At the DFT (r2SCAN) level, a gallium substitutional on zinc in ZnNi$_3$C (Pm$\bar{3}$m, cubic) (sublattice concentration 1/8) shows a density of states within about 0.4 eV of the Fermi level of 0.652 states/eV per atom. According to DFT (LDA), Heusler InAu$_2$Pr has a net moment of 0.5 μB per atom. According to r²SCAN+SOC, the (110) surface of ScZrIrAg (F-43m) (9.3 Å film) has a theoretical band gap of 0.0 eV. According to r²SCAN+D3(BJ)-ATM, a neutral vacancy on the tantalum sublattice (8-fold site) in WTa$_8$ (I4/mmm, tetragonal) (simulation box of 27 atoms) has a density of states within about 0.4 eV of the Fermi level of 1.126 states/eV per atom. At the BEEF-vdW level, La$_4$Po$_3$Te (Pm$\bar{3}$m, cubic) shows an energy of formation of -1.3 eV per atom. At the DFT (PBEsol) level, the (10$\bar{1}$0) surface plane of AlIn$_2$As$_3$ (P$\bar{3}$m1, trigonal) (10.2 Å thin film) shows a work function of 4.4 eV. According to hybrid DFT (HSE06), KAlSeS (C2) has a theoretical band gap of 4.0 eV. According to DFT (r2SCAN), the (001) surface plane of Al$_{12}$Ru (Im$\bar{3}$, cubic) (3.7 Å thin film) has a theoretical band gap of 0.0 eV. According to SCAN+rVV10, In$_4$Sc$_3$YN$_8$ (R3m, rhombohedral) has a theoretical widest gap near the Fermi level of 0.907 eV and a theoretical gap between filled and empty levels of 0.907 eV. At the DFT (LDA) level, In$_2$Au$_2$Ni$_3$ (R$\bar{3}$m, rhombohedral) (remark: doubtful: it includes the strain energy of another functional's geometry) shows an energy of formation of -0.1 eV per atom. At the DFT (PBEsol) level, neutral oxygen at an interstitial site in PdNa$_2$H$_4$ (I4/mmm, tetragonal) (vs. pure elements, 28 atoms/cell) shows a defect formation energy of -2.6 eV. According to hybrid DFT (HSE06), a neutral N vacancy (next to 2 Al and 2 Ga) in Ga3Al5N4P4 (Pm) (32-atom cell, from the pure elements) (remark: doubtful: it includes the strain energy of another functional's geometry) has a defect formation energy of 3.0 eV.